At the LDA level, Ti6SnN3 (Cmcm, No. 63) (compare: mixture) shows a V0 (LDA) of 12.41 A^3/atom, a LDA-calculated formation enthalpy ΔHf at 0 K of -1.496 eV/atom and a highest LDA on-site magnetic moment of 0.00 μ_B.